compound, space group, system, expt., functional, remark, calculated bandgap [eV]
VTa₂C₃, Immm, -2.4% biaxial strain in the (100) plane, -, DFT (PBE), -, 0.00
LaAsP₂, C2/m, +1.5% biaxial strain in the (010) plane, -, DFT (PBE), -, 0.00
HfGeO4, Cmmm, +1.8% shear strain between [001] and [100], -, r2SCAN meta-GGA, -, 2.26
beta-silicon nitride, -, started as P63, Si3N4 (amorphous): band gap = 4.8 eV (photoelectron spectroscopy), DFT (PBEsol), -, 4.18
CoMnP, Pnma, -, -, DFT (PBE), -, 0.00
ordered TiS₀.₂SeTe₀.₈, P3m1, -, -, PBE+D3(BJ), -, 0.00
ZnPtGe₂, P3̄m1, -, -, PBEsol+SOC, -, 0.00
SnZrPb₂O₆, R3m, -, -, HSE06@PBE, -, 4.45
sodium metasilicate (Na₂SiO₃), Cmc2₁, -, -, GLLB-SC, -, 7.99
Hf2GeSiO8, Cmm2, on the lattice of Pb2GeSiO8, -, DFT (PBEsol), -, 2.24
Zn4SeS3, P-43m, at 5 GPa, -, DFT (PBEsol), -, 2.00
zinc-blende boron phosphide, -, -1.5% uniaxial strain along [111], unstrained BP (F-43m): band gap = 2.1 eV, HSEsol, -, 1.76
ordered WS₀.₅Se₁.₅, -, "two-dimensional (2D) nanosheet, +1.6% uniaxial strain in its plane, at right angles to a shortest lattice vector, other dimensions held", -, GLLB-SC, -, 2.00
ordered ZnSe₀.₅Te₀.₅, P3m1, -, "ZnSe0.5Te0.5 (alloy, F-43m): band gap = 2.3 eV", GLLB-SC, -, 1.00
ordered Sn₀.₂₅Si₀.₇₅C, P3m1, +3% biaxial strain in the (0001) plane, -, DFT (PBEsol), -, 1.28
α-gallium(III) nitride, -, at 5 GPa, GaN (P63mc) at ambient pressure: band gap = 3.39 eV (bulk), PBE0@PBE, -, 3.80
FeCo3PtNi3, Pmm2, -1.2% uniaxial strain along [010], -, DFT (PBEsol), -, 0.00
calcium iodide (CaI₂), -, two-dimensional (2D) nanosheet, -, r2SCAN meta-GGA, -, 4.41
VTiC₂, P4/mmm, on the lattice of TiNbC2, -, r2SCAN meta-GGA, -, 0.00
W₃NbS₈, P6̄m2, at 1 GPa, -, PBE+D3(BJ), -, 0.00
SnGeSi2O8, Pm, -1% biaxial strain in the (001) plane, -, r2SCAN meta-GGA, -, 3.17
cubic perovskite strontium stannate, -, -1% uniaxial strain along [111], unstrained SrSnO3 (Pnma): band gap = 4.16 eV, GW (G0W0@PBE), -, 2.40
PdCo, P6̄m2, "+1.5% uniaxial strain along [0001], other dimensions held", "unstrained Pd0.5Co0.5 (alloy): band gap = 0 eV (metallic, no gap)", DFT (PBE), -, 0.00
Fe4Co, R-3m, -3.6% biaxial strain in the (0001) plane, -, PW91, doubtful, 0.00